DFT results

formula  space group  case  method  result
Ni3S4  Fd-3m, no. 227  -  PBE  density of states within about 0.4 eV of the Fermi level 0.608 states/eV per atom
ZrHf2Nb2N5  Imm2  on the lattice of ZrRu2Nb2N5  LDA  density of states within about 0.2 eV of the Fermi level 0.384 states/eV per atom